Computed values

SiSSe [No. 65]; HSE06+D3(BJ); computed E$_{g}$: 3.10 eV
rutile titanium(IV) oxide; N12-SX; computed E$_{g}$: 3.44 eV [observed: band gap 3.0 eV (rutile, bulk)]